Calculated properties

With r²SCAN+rVV10, we obtain for a C atom (in C6H16HfN2; bonded to 2 H, N and C; one of 2 alike) of the adsorbed product of the step O-H* + O-Hf(NEtMe)3* → (O)2Hf(NEtMe)2* + HNEtMe (earlier: Hf(NEtMe)4 binds at O-H and loses NEtMe as HNEtMe) on low-cristobalite SiO2 (101) facet terminated by single silanols at 4.9/nm² (surface coverage 0.61 nm⁻²) (remark: the product may have lower forms) a r(C-H) of 1.10 Å, a r(C-N) of 1.45 Å, a bond length d(C-C) of 1.52 Å and a perpendicular height above the outermost heavy atom of the adsorbate-free substrate of 3.0 Å. Calculations on an O atom (neighbours Ga at 1.88 Å (which has 5 O), Ga at 2.10 Å (5 O), In at 2.27 Å (6 O), In at 2.36 Å (4 O); 1.99 Å from the defect) at an O vacancy holding one H (charge -1; as H on metal; the missing O was bonded to 1 In, 1 Ga and 2 Zn; nearest metals Ga at 1.5 Å, Zn at 1.9 Å, Zn at 2.6 Å, In at 2.7 Å and Ga at 3.6 Å) in amorphous In-Ga-Zn oxide (In:Ga:Zn = 1:3:2) with HSE06 on r²SCAN geometries (remark: such values missed their lab check; a learned potential made the glass; it may ionize in a larger cell; metals trap two of the electrons, and in HSE06 such forms are almost never as stable as charge +1) yield a C_Q(¹⁷O) of -3.44 MHz and a quadrupolar asymmetry parameter ηQ of 0.55. With one-shot HSE06 on r²SCAN+rVV10 orbitals and geometries, we obtain for a substrate-free Hf0.5Zr0.5O2 film with a thickness of 6 cation layers, cut parallel to the (001) plane of the polar Pca21 crystal (polar axis c, Hf and Zr in alternate planes, with 2 × (OH⁻ added on the positive face and H⁺ added on the negative face) per 26 Å² cell, faces named by its polarization as cut) (remark: not checked against measurements; the film left that phase as it relaxed, and what it became depends on the search; rough, as the bare film leaves this phase) a reaction energy relative to the bare film per pair of charges added to the surfaces, with uptake of H2O (negative if favorable) of -1.986 eV. Calculations on the reaction Si-O + HF → Si-F + H-O of one molecule with one Si-O bond in BSG oxide with a 4:15 B-to-Si atomic ratio (simulation cell Si30B8O72) (attack at Si 4-fold coordinated by O, leaving O linked to 1 B and 1 Si with a 137° bond angle, one 1.63 Å bond chosen for low product energy) with r²SCAN+rVV10 (remark: barely checked against measurements; the glass is a bond-switching model; probably about 0.2 eV too low, to judge by coupled cluster on molecules) yield a transition-state energy relative to the gas-phase molecule and pristine glass of 0.55 eV and an activation energy Ea from the lowest-energy pre-reaction state at the bond of 0.86 eV. Calculations on the (111) intrinsic stacking fault in cubic C [Fd-3m] (p-type, carrier concentration 10×10²⁰ cm⁻³) with LDA on r²SCAN geometries (remark: not checked against measurements) yield a planar fault energy of 261 mJ/m². With rev-vdW-DF2, we obtain for BHOC(CH3)(CHC(CH3)(O))(ads) on Mo(110) a length of the longest O-C bond within the adsorbed species of 1.46 Å and a longest C-C bond length in the adsorbate of 1.51 Å. Calculations on a neutral Na atom interacting with a neutral Ag atom in vacuum (zero of energy at infinitely separated atoms, lowest electronic state obtained) with scalar-relativistic MP2 (remark: not checked against measurements) yield an interaction energy ΔE_int at 1.1 Å of 57.97 eV, an interaction energy ΔE_int at 1.2 Å of 36.96 eV, an interaction energy ΔE_int at 1.3 Å of 23.13 eV, an interaction energy ΔE_int at 1.4 Å of 14.59 eV, an interaction energy ΔE_int at 1.5 Å of 9.127 eV and an interaction energy ΔE_int at 1.6 Å of 5.571 eV. With DFT-r2SCAN, we obtain for an In atom (bonded to 6 O; 3.95 Å from the defect) at an O vacancy holding one H (charge -1; as H on metal; the missing O was bonded to 2 In and 1 Ga; nearest metals Ga at 1.5 Å, In at 1.7 Å, In at 2.3 Å, Ga at 3.8 Å and In at 3.9 Å) in non-crystalline In–Ga–Zn oxide with [In]:[Ga]:[Zn] = 2:1:1 (remark: not checked against measurements; a learned potential made the glass; metals trap two of the electrons, and in HSE06 such forms are almost never as stable as charge +1; without the cell's charged background, about 0.2 eV higher per unit of positive charge; with the core hole its sign may differ) a ΔEB(In 1s, initial state) with respect to the pristine-film In average of -0.04 eV and an initial-state In 1s core-level shift (CLS) from the same atom's binding energy in the pristine structure of -0.04 eV. Calculations on OH⁻-induced splitting of Ga(OH)2(H2O)-PH2 (GaP model cluster) at its Ga–P bond under aqueous conditions (with 4 extra water molecules treated explicitly, 1 mol L⁻¹ etchant, via hydrolysis) with LC-ωPBE-D3(BJ)/SMD//B3LYP-D4 (remark: this method missed its lab check; in ωB97M-V/SMD it lies below a neighboring minimum, so is no barrier from that side; includes the metal's uptake of water; the metal may hold too few waters) yield a Gibbs free energy of the second transition state (H transfer) relative to the separated reactants at 25 °C of 19.0 kJ mol⁻¹. With DFT-r2SCAN, we obtain for an O atom (bonded to 1 In, 1 Ga and 2 Zn at 1.85 to 2.19 Å) in low-density amorphous structure of InGaZnO4 at 5.24 grams per cubic centimetre (pristine structure from quench run 5) (remark: such values missed their lab check; a learned potential made the glass) a C_Q(¹⁷O) of -2.34 MHz and a quadrupolar asymmetry parameter ηQ of 0.45. With detailed balance with unit sticking on rev-vdW-DF2, we obtain for the Rh(C2H4)2(acac) surface species on the (211) facet of Rh (acac: acetylacetonate) (remark: this method missed its lab check on binding energies) a lg(k_des/s⁻¹) at T = 200 °C of -10.0, a lg(k_des/s⁻¹) at T = 300 °C of -4.9 and a lg(k_des/s⁻¹) at T = 400 °C of -1.3. With DFT-HSE06, we obtain for V_O–H complex near the a-HfO2/a-InGaZn4O7 interface (distance from interface 1 into the amorphous HfO2: 1.0 Å) (remark: one site in one model; the defect moves or rebonds away from this site; a lower structure may be missing; the passivant doesn't stay bonded at the defect; includes a wider rearrangement of the stack; its depth differs with its charge; not checked against measurements) an E_bind of H (isolated-atom reference, positive = stable against loss of the atom), EF at the amorphous InGaZn4O7 VBM of 5.13 eV, a binding energy of H relative to a free H atom (positive if bound), Fermi level at midgap of amorphous InGaZn4O7 of 3.89 eV and a hydrogen binding energy (positive when bound, relative to the free atom) for EF at the bottom of the conduction band of amorphous InGaZn4O7 of 2.65 eV. Calculations on substitutional O (O_Si) in the off-centre configuration in orthorhombic TiSi2 [Fddd] (cell axes in order of increasing length a, b, c) with RPBE + defect scattering theory (remark: not checked against measurements) yield a direction-averaged residual resistivity per atomic percent in the dilute limit of 30.7 μΩ cm per at.%. Calculations on P21/c HfO2 with 12.5% of the cations replaced by Al, charge-balanced by O vacancies at 3.12% site concentration (epitaxially strained to the (001) plane of the polar phase at +2% biaxial strain, in its own lowest-energy orientation, single Hf28Al4O62 SQS) with DFT-PBEsol (remark: not checked against measurements) yield a pseudocubic lattice parameter, shortest axis of 5.039 Å, an intermediate pseudocubic lattice parameter of 5.076 Å and a max(apc, bpc, cpc) of 5.348 Å. With transition-state theory with Eckart tunneling on PBE0-D3(BJ)//ωB97X-D3(BJ), we obtain for the gas-phase reaction C6H5NH2 + Si(OCH3)(OSiH3)3 → CH3OH + Si(OSiH3)3(NHC6H5) (second reactant: a molecular model of a methoxy group; surface modeled: silica) (remark: not checked against measurements) a log10 k at 100 °C (high-pressure limit, k in cm³ molecule⁻¹ s⁻¹) of -36.3, a log10 k at 200 °C (high-pressure limit, k in cm³ molecule⁻¹ s⁻¹) of -32.5, a log10 k at 300 °C (high-pressure limit, k in cm³ molecule⁻¹ s⁻¹) of -30.0 and a log10 k at 400 °C (high-pressure limit, k in cm³ molecule⁻¹ s⁻¹) of -28.1. Calculations on the Al self-interstitial in cubic OsAl [Pm-3m] (near-⟨110⟩ Al-Al split interstitial on the Al site) with r²SCAN + dilute-defect thermodynamics with r²SCAN vibrations (remark: not checked against measurements; uses lower magnetic states in which it wasn't relaxed) yield a log10 ceq (per lattice site) at 400 °C, stoichiometric composition of -40.5, a log10 of the equilibrium defect concentration per lattice site at 400 °C with 0.2 at.% excess Al of -38.6 and a log10 of the equilibrium defect concentration per lattice site at 400 °C with 0.2 at.% excess Os of -42.3.